{"formula": "Fe₃IrN", "sg": "Pm3̄m", "xc": "DFT (r2SCAN)", "remark": "doubtful", "elastic stiffness coefficient c11 [GPa]": 339.7, "elastic stiffness coefficient c12 [GPa]": 180.5, "elastic stiffness coefficient c44 [GPa]": -16.42}